Computed values

Task: estimate the r2SCAN+rVV10 result for the reaction GaCl3(g) → GaCl2* + Cl* (dissociative adsorption; GaCl2 goes to the Sb atom and Cl to the Al atom) at two bonded surface atoms (bare Al and bare Sb) on clean AlSb (110) (1.61 nm² cell) (remark: not checked against measurements; other bonds change too).
Answer: reaction energy from separated reactants to product -2.18 eV

Task: estimate the GGA-PBEsol result for interstitial C next to a vacancy of Cu in Cu3Al (Pmmn) (vacancy on the 2b Cu site, with the a axis shorter than b) (remark: not checked against measurements; a lower pair with a displaced host atom isn't counted).
Answer: E_f − E_f,min for C sites, Cu-rich limit bounded by zero native defect formation energy 0.99 eV, E_f − E_f,min for C sites, Al-rich limit bounded by zero native defect formation energy 0.80 eV and relative formation energy of C (most stable site = 0) at chemical potentials midway between the two limits 0.89 eV

Task: estimate the r²SCAN result for Sc migration by the vacancy mechanism in Ag (Fm-3m) (on Ag's site, paired with a vacancy of Ag).
Answer: Bader atomic charge of scandium in the transition-state configuration 1.61 e, local magnetic moment on Sc in the transition state 0 Bohr magnetons, relaxation volume at the saddle point 0.9 Å³ and d_min(Sc-Ag) at the TS 2.87 angstrom

Task: estimate the ωB97M-V//ωB97X-D3(BJ) result for gaseous MgCp(NHtBu) (name: (tert-butylamido)(cyclopentadienyl)magnesium).
Answer: proportion of N 2p character in the vertically ionised molecular orbital 83 %, proportion of C 2p character in the vertically ionised molecular orbital 10 % and root-mean-square radius of the orbital emptied on vertical ionisation 1.5 angstrom

Q: What does r2SCAN molecular dynamics give for the recoil ejection of HfCl from the surface of reconstructed clean m-HfO₂(001) surface, subsequently with O exchanged for 2 Cl (2.8 per nm²) (kick along the outward normal to the group HfCl as a whole, which has 3 Hf-O and 1 Hf-Cl bonds to the surface and whose Hf lies 2.27 Å below the highest atom, 1.06 nm² cell at 0 K, one trajectory after a recoil of 12.06 eV, the departing fragment being the kicked atoms with any ligands that hung on them, less any that have broken away) (remark: may be off, as the trajectory didn't conserve energy well)?
A: The upward displacement of the departing fragment at t = 16.26 fs is 0.52 angstrom, the upward displacement of the departing fragment at t = 33.76 fs is 1.02 angstrom, the upward displacement of the departing fragment at t = 57.76 fs is 1.54 angstrom, the upward displacement of the departing fragment at t = 88.69 fs is 2.00 angstrom, the upward displacement of the departing fragment at t = 136.01 fs is 2.51 angstrom and the upward displacement of the departing fragment at t = 178.01 fs is 3.00 angstrom.

Task: estimate the r²SCAN result for an O vacancy with added H near the interface of SiO2 on the polar faces of GaN (2.5 Å into the amorphous SiO2 from interface 1, the Ga face, (0001), of GaN against SiO2) (remark: one site in one model; shallow levels aren't counted; the passivant doesn't stay bonded at the defect; the defect moves or rebonds away from this site).
Answer: energetically favoured charge state with EF at the top of the GaN valence band 3 e and most stable defect charge when the Fermi energy is at the bottom of the GaN conduction band -1 e

Q: What does PBEsol on HSE06 geometries give for gold at the gallium position (Au_{Ga}) in GaP (charge +1, spin 3/2, about Td symmetry, nucleus: Au with 4 P at 2.42 Å, part of the defect and with the most spin) (remark: the ground state is unsure; a mean over unlike nuclei or directions; not a gapped ground state in this method)?
A: The Voronoi atomic spin population ρ is 0.419 electrons.

Q: What does r2SCAN ΔSCF on r2SCAN+rVV10 geometries give for a surface Ru atom (bonded to 9 Ru, and to 2 C of the adsorbate; 0.1 Å above the adsorbate-free surface's top heavy atom) beside intact adsorbed Pt(MeCp)Me3 on Ru(0001) (clean surface) (coverage 0.99 per nm²) (remark: its lab check passed, but had no case like this; partly dissociated, with a bond stretched by over 18%; at best metastable, as a reacted form is lower)?
A: The Ru 3d5/2 binding energy (referenced to the Fermi level, calibrated to one measured line) is 279.74 eV, the ruthenium 3d5/2 core-electron binding energy shift (ΔCEBE) from the same level in the substrate is -0.25 eV, the initial-state contribution to the Ru 3d5/2 core-level shift relative to the substrate peak is -0.22 eV and the Ru 3d5/2 final-state shift vs. the substrate line is -0.03 eV.